Calculated properties

With r2SCAN with spin–orbit coupling, we obtain for electrons in SrY2GeN4 (Cmcm) a thermopower at 300 K for a doping level of 1e+18 cm⁻³ of -410 μV K⁻¹, a thermopower at 300 K for a doping level of 1e+19 cm⁻³ of -220 μV K⁻¹, a thermopower at 300 K for a doping level of 1e+20 cm⁻³ of -75 μV K⁻¹ and a thermopower at 300 K for a doping level of 1e+21 cm⁻³ of -27 μV K⁻¹. With r2SCAN with spin–orbit coupling, we obtain for electrons in the conduction band of cadmium indium selenide (CdIn2Se4) (No. 121) a max. power factor/τ (T = 300 K) of 1.4 ×10¹⁰ W/(m K² s), a max. power factor/τ (T = 600 K) of 4.0 ×10¹⁰ W/(m K² s) and a max. power factor/τ (T = 900 K) of 7.2 ×10¹⁰ W/(m K² s). With r²SCAN, we obtain for intermetallic YPd5Al2 (No. 139) a Tc assuming an effective Coulomb repulsion μ* of 0.10 of 0.00 K and a Tc assuming an effective Coulomb repulsion μ* of 0.16 of 0.00 K. With HSE06 with spin–orbit coupling, we obtain for electrons in the conduction band of Ba3Zn3(TeO6)(PO4)2 (No. 150) a thermopower at 900 K for a doping level of 1e+18 cm⁻³ of -550 μV K⁻¹, a thermopower at 900 K for a doping level of 1e+19 cm⁻³ of -353 μV K⁻¹ and a thermopower at 900 K for a doping level of 1e+20 cm⁻³ of -169 μV K⁻¹. Calculations on strontium zirconium nitride (SrZrN2) (No. 166) with r²SCAN yield a large-polaron binding energy for holes of 73 meV and a Fröhlich polaron binding energy Ep (electron) of 56 meV. With r²SCAN, we obtain for Ca3B2N4 (Pnnm) a mean phonon frequency ⟨ω⟩ for Ca atoms of 202 cm-1, a mean phonon frequency ⟨ω⟩ for B atoms of 774 cm-1 and a mean phonon frequency ⟨ω⟩ for N atoms of 502 cm-1. With r²SCAN, we obtain for intermetallic ZrAu3 (No. 59) an rms displacement u_rms of Zr along [100] at T = 298 K of 0.075 angstrom, an rms vibrational amplitude of Zr in the b direction at 298 K of 0.081 angstrom, a r.m.s. amplitude of thermal vibration of Zr along the c-axis at T = 298 K of 0.081 angstrom, an rms displacement u_rms of Au along [100] at T = 298 K of 0.082 angstrom, an rms vibrational amplitude of Au in the b direction at 298 K of 0.096 angstrom and a r.m.s. amplitude of thermal vibration of Au along the c-axis at T = 298 K of 0.080 angstrom. Calculations on InSiTe (No. 166) with HSE06 with spin–orbit coupling yield an intrinsic charge-carrier density (ni, 600 K) of 9.7e+15 cm⁻³ and an intrinsic charge-carrier density (ni, 900 K) of 2.9e+17 cm⁻³.